Calculated properties

BiLa₄O₄Br (Imma, No. 74) / HSE / theoretical band-gap energy: 2.08 eV